Calculated properties

Task: estimate the r²SCAN+rVV10//rev-vdW-DF2 result for the reaction 3 MoO2Cl2(g) + 4 H2(g) → Mo(s) + 2 MoOCl3(g) + 4 H2O(g) (remark: this method missed its lab check, putting depositions too far uphill).
Answer: reaction energy (electronic) 0.01 eV, Gibbs free energy change at 200 °C for gaseous reactants and products each at 1 bar 0.80 eV, Gibbs free energy change at 300 °C for gaseous reactants and products each at 1 bar 0.82 eV and Gibbs free energy change at 400 °C for gaseous reactants and products each at 1 bar 0.84 eV

Task: estimate the optB88-vdW//rev-vdW-DF2 result for the reaction 1/2 [RuF5]2(g) + 5/2 N2H4(g) → Ru(s) + 5/2 NHNH(g) + 5 HF(g) (remark: this method missed its lab check, putting depositions too far uphill).
Answer: reaction energy (electronic) 0.17 eV, Gibbs free energy change at 200 °C for gaseous reactants and products each at 1 bar -3.30 eV, Gibbs free energy change at 300 °C for gaseous reactants and products each at 1 bar -3.94 eV and Gibbs free energy change at 400 °C for gaseous reactants and products each at 1 bar -4.58 eV